Calculated properties

## diamond cubic Si in Fd-3m, B on Si's site next to interstitial Cr, charge 0, spin 5/2, about C3v symmetry, nucleus: Si with 4 Si at 2.35 to 2.36 Å, 4.61 Å from the atom with the most spin, mean of 3 alike
r2SCAN on HSE06 geometries results
remark: the isotropic part lacks core polarization
²⁹Si isotropic hyperfine coupling constant: -3.83 MHz
anisotropic HF interaction constant b for ²⁹Si (defined by A∥ = a + 2b): -0.20 MHz

## beta-Si3N4 in P63/m, P on N's site, charge +1, spin 1/2, on the N site with 3 Si at a mean 1.73 Å, about C3h symmetry, nucleus: Si with 4 N at 1.72 to 1.73 Å, 4.38 Å from the atom with the most spin, mean of 6 alike
DD-PBE0 on HSE06 geometries results
remark: this charge is never the stable one; the isotropic part lacks core polarization
²⁹Si isotropic hyperfine coupling constant: -0.61 MHz
anisotropic HF interaction constant b for ²⁹Si (defined by A∥ = a + 2b): -0.24 MHz

## 4H-SiC in P6₃mc, #186, substitutional oxygen impurity at the carbon site adjacent to an oxygen interstitial defect, 4H polytype, charge +1, spin 1/2, on the hexagonal site of C, about Cs symmetry, nucleus: Si with 4 C at 1.87 to 1.89 Å, 2.98 Å from the atom with the most spin
r2SCAN on HSE06 geometries results
remark: this charge is never the stable one; the isotropic part lacks core polarization
²⁹Si isotropic hyperfine coupling constant: -31.3 MHz
anisotropic HF interaction constant b for ²⁹Si (defined by A∥ = a + 2b): -3.15 MHz

## alpha-quartz SiO2 in P3221, Pb on Si's site, charge +1, spin 1/2, about C1 symmetry, nucleus: Si with 4 O at 1.60 to 1.64 Å, 3.79 Å from the atom with the most spin
PBEsol on HSE06 geometries results
remark: HSE06, which gave the structure, may spread the hole too far; the isotropic part lacks core polarization
²⁹Si isotropic hyperfine coupling constant: 4.77 MHz
anisotropic HF interaction constant b for ²⁹Si (defined by A∥ = a + 2b): -0.30 MHz